formula & system & functional & remark & result \\
\hline
adsorbate-free Cu(110) surface & ordered monolayer of the amine C10H6F17N (R-NH2 → RNH2*, R = 1H,1H,2H,2H-perfluorodecyl), molecules packed at 3.19 per nm², 2 to a cell & r2SCAN+rVV10 on rev-vdW-DF2 geometries & not checked against measurements; a thicker slab binds a little more weakly & reaction energy per molecule (from the uncoated surface and the gas, negative if favourable) -1.90 eV \\
amorphous In-Ga-Zn oxide (In:Ga:Zn = 4:1:1) & O atom (bonded to 2 In, 1 Ga and 1 Zn at 1.97 to 2.26 Å), defect-free, quenched sample 7 & DFT (r2SCAN) & such values missed their lab check; a learned potential made the glass & quadrupole coupling C_Q of ¹⁷O 2.98 MHz; field-gradient asymmetry η 0.46 \\